DFT results

trigonal SnSi5 [P3m1, #156], -2.4% biaxial strain in the (0001) plane | DFT (r2SCAN) | cell length a: 3.880 Å | c-axis lattice parameter: 9.881 Å | mass per unit volume: 3.340 g/cm³ | average nearest-neighbour interatomic distance: 2.372 Å | smallest first-neighbour distance of silicon: 2.333 Å | d_max from Si to its first coordination shell: 2.588 Å
tetragonal La3Ta2N3O4 [I-4m2, #119] | DFT (r2SCAN) | mean atomic volume: 14.1 Å3/atom
hexagonal K5AgS3 [P-62m, #189], -1.5% biaxial strain in the (0001) plane | HSE06@PBE | calculated band gap Eg: 2.15 eV
Ni2ZnC [Fm-3m] | DFT (PBE) | electronic DOS in a window of about ±0.2 eV centered on the Fermi energy: 0.770 states/eV per atom | Fermi velocity averaged over the Fermi surface: 3.089 10⁵ m/s
orthorhombic HfSnO4 [Cmmm, #65], -1.2% uniaxial strain along [100] | PET-OMAD-S (machine-learned potential) | mean atomic volume: 12.2 Å3/atom
orthorhombic AgFeSnO4 [Pmc2_1, #26] | PBE+U | net magnetization: 0.00 μB/atom
La2ScTiO6 [P4/mmm], at 8 GPa | DFT (PBEsol) (remark: doubtful) | net magnetization: 0.00 μB/atom
trigonal InB2Sb3 [P3m1, #156] | PET-OMAD-S (machine-learned potential) | mean atomic volume: 22.2 Å3/atom
orthorhombic Nb3CN2 [Pmmn, #59] | DFT (PBE) | ΔHf: -0.88 eV per atom
rhombohedral NiZnTe2 [R3m, #160] | MACE-MPA-0 (machine-learned potential) | mean atomic volume: 26.5 Å3/atom
rhombohedral SrAl2HfO6 [R32, #155] | SevenNet-0 (machine-learned potential) | mean atomic volume: 10.4 Å3/atom
W3MoO12 [I4mm], +1.6% uniaxial strain along [001], other dimensions held | DFT (PBEsol) (remark: doubtful) | electron effective mass: 0.23 m₀
tetragonal Fe2PtPd9 [P4/mmm, #123] | PET-OMat-S (machine-learned potential) | Voigt–Reuss–Hill shear modulus: 60.85 GPa | VRH-averaged elastic modulus E: 160.8 GPa | C11: 196.3 GPa | C12: 129.2 GPa | C13: 125.5 GPa | C33: 197.9 GPa
orthorhombic AgInSSe [I2_12_12_1, #24] | DFT (PBE) | cell length a: 5.990 Å | cell parameter along the b axis: 6.104 Å | c-axis lattice parameter: 11.80 Å | mass per unit volume: 5.136 g/cm³ | average nearest-neighbour interatomic distance: 2.561 Å
carbon, 2D sheet, +2% biaxial strain in its plane | MACE-MPA-0 (machine-learned potential) | E_strained − E_unstrained: 21.20 meV atom⁻¹ | avg. in-plane σ2D (tension > 0): 6.376 N/m
hexagonal zirconium nitride [P6_3/mmc, #194], -0.5% uniaxial strain along [0001] | DFT (LDA) | electronic DOS in a window of about ±0.2 eV centered on the Fermi energy: 0.256 states/eV per atom
orthorhombic AgIn [Imma, #74] | DFT (LDA) | electronic DOS in a window of about ±0.2 eV centered on the Fermi energy: 0.325 states/eV per atom | Fermi velocity averaged over the Fermi surface: 10.56 10⁵ m/s
rhombohedral PbCdSSe [R3m, #160], +3% biaxial strain in the (0001) plane | LAK | hole conductivity effective mass (directional harmonic mean): 0.632 m₀
cubic Sn7C [P-43m, #215] | DFT (PBE) (remark: without LO-TO splitting) | maximum zone-center phonon frequency (no LO-TO splitting): 405 cm⁻¹
tetragonal barium indium tantalate [P4/mmm, #123], -1.5% biaxial strain in the (110) plane, other dimensions held | DFT (PBEsol) (remark: doubtful) | hole conductivity effective mass (directional harmonic mean): 0.612 m₀
Ru8SiGe3 [P-6m2], on the lattice of Co8SiGe3 | optB88-vdW (remark: doubtful: the average over energy may be far from the value at the Fermi level itself, and can even change the other way) | electronic DOS in a window of about ±0.4 eV centered on the Fermi energy: 0.998 states/eV per atom
FeSb [P63/mmc], spins ferromagnetic | DFT (PBEsol) | cell length a: 3.962 Å | c-axis lattice parameter: 4.944 Å | mass per unit volume: 8.777 g/cm³ | average nearest-neighbour interatomic distance: 2.536 Å [observed: FeSb (NiAs type, P63/mmc): a = 4.06, c = 5.13 Å (composition may deviate from nominal); FeSb (hexagonal, P63/mmc): density = 8.05 g/cm³ (X-ray diffraction)]
trigonal TiTaNbC3 [P-3m1, #164], P-3m1 order with 0% unlike pairs | DFT (PBE) | mass per unit volume: 9.081 g/cm³ | average nearest-neighbour interatomic distance: 2.211 Å | cell length a: 3.138 Å | c-axis lattice parameter: 15.34 Å
WMoN2 [P-3m1], +2.4% biaxial strain in the (0001) plane, other dimensions held | PET-OMat-S (machine-learned potential) | E_strained − E_unstrained: 26.91 meV atom⁻¹ | average of the two in-plane principal stresses (tension taken as positive): 16.61 GPa